Calculated properties

Calculations on the band of the bend of OH bonded to Si (mixed with the Si-O stretch of OH bonded to Si; 2 modes per cell) at the reacting site before the step O-HfCl3* + NH3 → O-HfCl2(NH2)* + HCl (earlier: HfCl4 binds at O-H and loses Cl as HCl) on Q³ α-cristobalite SiO2(101) surface (4.9 SiOH nm⁻²) (1.6 nm² surface cell) with DFT (PBEsol) (remark: not checked against measurements; rough, from few k-points) yield an infrared intensity per cell, sum of the two in-plane polarizations of 220 km/mol. Calculations on the band of the bend of OH bonded to two Hf (the 2nd highest in wavenumber of 5 such; one mode per cell) at the reacting site after the step O-H* + HfCl4 → O-HfCl3* + HCl on hydroxylated monoclinic HfO2(-111), with 2.3 terminal OH and 2.3 bridging OH per nm² (1.3 nm² cell) with DFT (PBEsol) (remark: not checked against measurements; the product may have lower forms) yield a per-cell infrared absorption intensity for light polarized normal to the surface of 12 km/mol.